Computed values

Task: estimate the HSE06 on r2SCAN geometries result for a Zn atom (bonded to 4 O at 1.94 to 2.00 Å) in amorphous InGaZnO4 of low density (5.24 g/cm³) (defect-free, quenched sample 7) (remark: such values missed their lab check; a learned potential made the glass).
Answer: ⁶⁷Zn NQCC (C_Q) -10.6 MHz

Task: estimate the r2SCAN+rVV10 result for the reaction RuO4 → RuO4 (which only trades O with the surface, and is left with no bond to it) on noncrystalline SiO$_{2}$ with a surface Si-CH$_{3}$ concentration of 4.1 per nm² (supercell area of 1.45 nm²) (remark: one patch of a glass that a learned potential made; the saddle may be that of another motion; the slab may have a lower form).
Answer: Ru–O separation at the saddle point for the bond that forms 1.93 Å, O–Si separation at the saddle point for the bond that forms 1.64 Å, d$_{TS}$(Ru–O) of the bond cleaved in the reaction 1.92 Å, d$_{TS}$(O–Si) of the bond cleaved in the reaction 2.72 Å and lower bound on the imaginary frequency along the reaction coordinate at the transition state 43 cm⁻¹